{"formula": "AuPd₄Nb₅", "sg": "P4/mmm, #123", "case": "(110) face, 5.9 Å slab", "xc": "HISS", "remark": "doubtful: it includes the strain energy of another functional's geometry", "surface formation energy [J/m²]": 2.3}
{"formula": "Nowotny–Juza lithium zinc arsenide", "case": "(110) face, 12.5 Å slab", "xc": "HSE06", "surface formation energy [J/m²]": 0.5}
{"formula": "AuInSn2", "sg": "R3m", "case": "(11-20) surface, 8.7 Å film", "xc": "r2SCAN", "surface formation energy [J/m²]": 0.4}
{"formula": "TaNbO5", "sg": "P21/m", "case": "(010) surface, 3.8 Å film", "xc": "SevenNet-l3i5 (machine-learned potential)", "surface formation energy [J/m²]": 0.5}